## chlorine at the (11$\bar{2}$4)[1$\bar{1}$00] symmetric tilt grain boundary in hcp ruthenium, one segregated atom for every 0.65 nm² of boundary
RPBE results
remark: the same calculation in r2SCAN missed its lab check
solute binding energy at the most stable site relative to a substitutional site in bulk Ru, negative if bound: -1.71 eV